## monoclinic HfO2, S_O–Sc_Hf center, charge 0, spin 1/2, on the O site with 3 Hf at a mean 2.08 Å, about C1 symmetry, nucleus: O with 3 Hf at 2.07 to 2.13 Å, 2.62 Å from the atom with the most spin
r2SCAN on HSE06 geometries results
remark: this charge is never the stable one
eQV_zz/h at the ¹⁷O nucleus: -1.22 MHz
site spin magnetisation (Voronoi-cell integration): 0.026 electrons